Calculated properties

We ran DFT-LDA on Cs2H2FI3 (space group #42) and found that its enthalpy of formation is -1.43 eV per atom.
We ran DFT (PBEsol) on MoVC (space group I-42d) and found that its minimum optical phonon frequency ω_min at the Γ point (imaginary modes negative) is -113.0 1/cm.
When MgHg2ZnTe4 (space group P-4m2) is calculated with r2SCAN+rVV10+SOC, the enthalpy of formation is -0.46 eV per atom.
We ran HSE06 hybrid DFT on SnSi3 (space group #31) and found that its theoretical smallest valence-to-conduction band gap at the same k-point is 0.774 eV.
When unstrained GaAs0.25Sb0.75 (alloy, F-43m) is measured, the band gap is 0.68 eV (polycrystal, 300 K, optical). We ran SCAN0 on Ga4AsSb3 (space group #115) (with the lattice vectors of Al4AsSb3) and found that its theoretical smallest valence-to-conduction band gap at the same k-point is 1.084 eV.
We ran HSE06 hybrid DFT on Ti4SeS (space group #187) and found that its theoretical E_gap is 0.00 eV.
When Ag10PtAu (space group #69) is calculated with DFT (PBEsol), the enthalpy of formation is -0.01 eV per atom.
We ran HSE06 hybrid DFT on ScMoN3 (space group Ama2) (+3% biaxial strain in the (100) plane) and found that its d_max from N to its first coordination shell is 1.928 Å and its (100) out-of-plane strain is -2.213 %.
We ran r2SCAN meta-GGA on MgVN2 (space group #166) and found that its atomic volume is 9.1 Å^3/atom.
We ran DFT (PBEsol) on Hg3Zn5S7Se (space group P3m1) and found that its enthalpy of formation is -0.54 eV per atom.
We ran AM05 on Mg3Au2Ag (space group P4/mmm) and found that its electronic density of states near the Fermi level (within about 0.2 eV) is 0.286 states/eV per atom.
When MgPbSe2 (space group #164) is calculated with N12-SX, the atomic volume is 24.9 Å^3/atom.